We ran binary-encounter-Bethe (BEB) theory on Hartree-Fock orbitals with an ωB97M-V threshold on gaseous BMe2(SMe) (name: (methanethiolato)dimethylborane) (remark: not checked against measurements) and found that its electron-impact ionization rate coefficient (Maxwellian electrons, kT = 2 eV) is 3.5e-16 m³/s, its electron-impact ionization rate coefficient (Maxwellian electrons, kT = 3 eV) is 2.8e-15 m³/s, its electron-impact ionization rate coefficient (Maxwellian electrons, kT = 5 eV) is 1.9e-14 m³/s and its electron-impact ionization rate coefficient (Maxwellian electrons, kT = 10 eV) is 9.9e-14 m³/s.
We ran binary-encounter-Bethe (BEB) theory on Hartree-Fock orbitals with an ωB97M-V threshold on gaseous SiHEt3 (name: triethylsilane) (remark: not checked against measurements) and found that its electron-impact ionization rate coefficient (Maxwellian electrons, kT = 2 eV) is 4e-16 m³/s, its electron-impact ionization rate coefficient (Maxwellian electrons, kT = 3 eV) is 3.5e-15 m³/s, its electron-impact ionization rate coefficient (Maxwellian electrons, kT = 5 eV) is 2.5e-14 m³/s and its electron-impact ionization rate coefficient (Maxwellian electrons, kT = 10 eV) is 1.4e-13 m³/s.
When gaseous SeO(OH) (name: hydroxooxoselenium) is calculated with binary-encounter-Bethe (BEB) theory on Hartree-Fock orbitals with an ωB97M-V threshold (remark: not checked against measurements), the electron-impact ionization rate coefficient (Maxwellian electrons, kT = 2 eV) is 1.3e-16 m³/s, the electron-impact ionization rate coefficient (Maxwellian electrons, kT = 3 eV) is 1e-15 m³/s, the electron-impact ionization rate coefficient (Maxwellian electrons, kT = 5 eV) is 6.8e-15 m³/s and the electron-impact ionization rate coefficient (Maxwellian electrons, kT = 10 eV) is 3.8e-14 m³/s.
When gaseous MoCp2F2 (name: bis(cyclopentadienyl)difluoromolybdenum) is calculated with binary-encounter-Bethe (BEB) theory on Hartree-Fock orbitals with an ωB97M-V threshold (remark: not checked against measurements; Hartree-Fock's electronic state may differ from DFT's), the electron-impact ionization rate coefficient (Maxwellian electrons, kT = 2 eV) is 1.2e-15 m³/s, the electron-impact ionization rate coefficient (Maxwellian electrons, kT = 3 eV) is 6.7e-15 m³/s, the electron-impact ionization rate coefficient (Maxwellian electrons, kT = 5 eV) is 3.6e-14 m³/s and the electron-impact ionization rate coefficient (Maxwellian electrons, kT = 10 eV) is 1.8e-13 m³/s.
When gaseous Ga(allyl)Me (name: (allyl)(methyl)gallium) is calculated with binary-encounter-Bethe (BEB) theory on Hartree-Fock orbitals with an ωB97M-V threshold (remark: not checked against measurements), the electron-impact ionization rate coefficient (Maxwellian electrons, kT = 2 eV) is 9.2e-16 m³/s, the electron-impact ionization rate coefficient (Maxwellian electrons, kT = 3 eV) is 4.9e-15 m³/s, the electron-impact ionization rate coefficient (Maxwellian electrons, kT = 5 eV) is 2.4e-14 m³/s and the electron-impact ionization rate coefficient (Maxwellian electrons, kT = 10 eV) is 1.1e-13 m³/s.
We ran binary-encounter-Bethe (BEB) theory on Hartree-Fock orbitals with an ωB97M-V threshold on gaseous AsOI (name: iodooxoarsenic) (remark: not checked against measurements) and found that its electron-impact ionization rate coefficient (Maxwellian electrons, kT = 2 eV) is 3.7e-16 m³/s, its electron-impact ionization rate coefficient (Maxwellian electrons, kT = 3 eV) is 2.8e-15 m³/s, its electron-impact ionization rate coefficient (Maxwellian electrons, kT = 5 eV) is 1.7e-14 m³/s and its electron-impact ionization rate coefficient (Maxwellian electrons, kT = 10 eV) is 7.8e-14 m³/s.
When gaseous Ta(NtBu)F (name: (tert-butylimido)fluorotantalum) is calculated with binary-encounter-Bethe (BEB) theory on Hartree-Fock orbitals with an ωB97M-V threshold (remark: not checked against measurements; Hartree-Fock's electronic state may differ from DFT's; spin-contaminated), the electron-impact ionization rate coefficient (Maxwellian electrons, kT = 2 eV) is 1e-15 m³/s, the electron-impact ionization rate coefficient (Maxwellian electrons, kT = 3 eV) is 5.8e-15 m³/s, the electron-impact ionization rate coefficient (Maxwellian electrons, kT = 5 eV) is 2.9e-14 m³/s and the electron-impact ionization rate coefficient (Maxwellian electrons, kT = 10 eV) is 1.3e-13 m³/s.
We ran binary-encounter-Bethe (BEB) theory on Hartree-Fock orbitals with an ωB97M-V threshold on gaseous Cu(OtBu) (name: (tert-butoxo)copper) (remark: not checked against measurements; Hartree-Fock's electronic state may differ from DFT's) and found that its electron-impact ionization rate coefficient (Maxwellian electrons, kT = 2 eV) is 5.2e-16 m³/s, its electron-impact ionization rate coefficient (Maxwellian electrons, kT = 3 eV) is 3.4e-15 m³/s, its electron-impact ionization rate coefficient (Maxwellian electrons, kT = 5 eV) is 1.9e-14 m³/s and its electron-impact ionization rate coefficient (Maxwellian electrons, kT = 10 eV) is 9.8e-14 m³/s.
When gaseous WSCl4 (name: tetrachlorosulfidotungsten) is calculated with binary-encounter-Bethe (BEB) theory on Hartree-Fock orbitals with an ωB97M-V threshold (remark: not checked against measurements; Hartree-Fock's electronic state may differ from DFT's), the electron-impact ionization rate coefficient (Maxwellian electrons, kT = 2 eV) is 3.1e-16 m³/s, the electron-impact ionization rate coefficient (Maxwellian electrons, kT = 3 eV) is 3.1e-15 m³/s, the electron-impact ionization rate coefficient (Maxwellian electrons, kT = 5 eV) is 2.3e-14 m³/s and the electron-impact ionization rate coefficient (Maxwellian electrons, kT = 10 eV) is 1.3e-13 m³/s.
We ran binary-encounter-Bethe (BEB) theory on Hartree-Fock orbitals with an ωB97M-V threshold on gaseous CoF3 (name: cobalt trifluoride) (remark: not checked against measurements; Hartree-Fock's electronic state may differ from DFT's) and found that its electron-impact ionization rate coefficient (Maxwellian electrons, kT = 2 eV) is 7.6e-18 m³/s, its electron-impact ionization rate coefficient (Maxwellian electrons, kT = 3 eV) is 1.5e-16 m³/s, its electron-impact ionization rate coefficient (Maxwellian electrons, kT = 5 eV) is 2e-15 m³/s and its electron-impact ionization rate coefficient (Maxwellian electrons, kT = 10 eV) is 1.9e-14 m³/s.
We ran binary-encounter-Bethe (BEB) theory on Hartree-Fock orbitals with an ωB97M-V threshold on gaseous IrCp(C2H4) (name: (cyclopentadienyl)(ethylene)iridium) (remark: not checked against measurements; Hartree-Fock's electronic state may differ from DFT's) and found that its electron-impact ionization rate coefficient (Maxwellian electrons, kT = 2 eV) is 1.3e-15 m³/s, its electron-impact ionization rate coefficient (Maxwellian electrons, kT = 3 eV) is 7.3e-15 m³/s, its electron-impact ionization rate coefficient (Maxwellian electrons, kT = 5 eV) is 3.7e-14 m³/s and its electron-impact ionization rate coefficient (Maxwellian electrons, kT = 10 eV) is 1.7e-13 m³/s.
We ran binary-encounter-Bethe (BEB) theory on Hartree-Fock orbitals with an ωB97M-V threshold on gaseous Si(SiH3) (name: (silyl)silicon) (remark: not checked against measurements) and found that its electron-impact ionization rate coefficient (Maxwellian electrons, kT = 2 eV) is 8.2e-16 m³/s, its electron-impact ionization rate coefficient (Maxwellian electrons, kT = 3 eV) is 4.5e-15 m³/s, its electron-impact ionization rate coefficient (Maxwellian electrons, kT = 5 eV) is 2.1e-14 m³/s and its electron-impact ionization rate coefficient (Maxwellian electrons, kT = 10 eV) is 8.5e-14 m³/s.